crystal; space group; case; functional; remark; result
SbSO; #139; -; MACE-MPA-0 (machine-learned potential); -; highest Γ-point phonon frequency of the simulation cell 492.5 cm⁻¹
CsGaS2; I4/mcm; -; DFT-r2SCAN; -; highest Γ-point phonon frequency of the simulation cell 367.2 cm⁻¹
AgAu3SnSb; #25; -; PET-MAD-S 1.6 (machine-learned potential); -; "highest Γ-point phonon frequency of the simulation cell 131.6 cm⁻¹; Ag4SnSb–Au4SnSb mixing energy (P4mm endmembers as reference) -46.03 meV atom⁻¹"
tungsten triselenide; #74; -; PET-MAD-S 1.6 (machine-learned potential); -; highest Γ-point phonon frequency of the simulation cell 309.7 cm⁻¹
TiO2; P3221; -; DFT-PBEsol; -; highest Γ-point phonon frequency of the simulation cell 974.9 cm⁻¹
Be4SeO3; P-43m; -; r²SCAN+D4; -; highest Γ-point phonon frequency of the simulation cell 967.9 cm⁻¹
SrTa2SO5; Cm; -; DFT-r2SCAN; -; highest Γ-point phonon frequency of the simulation cell 745.5 cm⁻¹
PbMgCd2TeSSe2; #1; -; DFT-r2SCAN; -; "highest Γ-point phonon frequency of the simulation cell 323.3 cm⁻¹; PbCd3TeSSe2–PbMg3TeSSe2 mixing energy (Cm endmembers as reference) -0.081 meV atom⁻¹"
diniobium pentoxide; #40; -; DFT-r2SCAN; doubtful: the cells may differ in a second way, such as a distortion that only some of them made, so their differences needn't come from the stated change; highest Γ-point phonon frequency of the simulation cell 1016 cm⁻¹
BaPbLu4O8; Amm2; -; DFT-HSE06; -; highest Γ-point phonon frequency of the simulation cell 577.8 cm⁻¹
Mg2TeS; #8; -; DFT (LDA); -; "highest Γ-point phonon frequency of the simulation cell 333.9 cm⁻¹; MgTe–MgS mixing energy (P63mc endmembers as reference) 45.73 meV atom⁻¹"
ditantalum pentoxide; #59; under biaxial strain of +1.5% in the (001) plane; DFT-r2SCAN; -; "highest Γ-point phonon frequency of the simulation cell 950.0 cm⁻¹; strain energy per atom 9.838 meV atom⁻¹; mean in-plane normal stress in the tension-positive convention 7.621 GPa"
Cu2ZnSiSe4; Pmn21; -; DFT-r2SCAN; -; highest Γ-point phonon frequency of the simulation cell 413.4 cm⁻¹
tetragonal CoFe; -; -; DFT-HSE06; doubtful: the result may have an error that comes from the set-up or the analysis; highest Γ-point phonon frequency of the simulation cell 260.4 cm⁻¹
Sn2SiGe5; #8; -; GFN1-xTB (tight binding); -; "highest Γ-point phonon frequency of the simulation cell 343.3 cm⁻¹; SnSi3–SnGe3 mixing energy (Cm endmembers as reference) -42.20 meV atom⁻¹"
chalcopyrite copper gallium ditelluride; #122; -; PET-MAD-S 1.6 (machine-learned potential); -; highest Γ-point phonon frequency of the simulation cell 201.2 cm⁻¹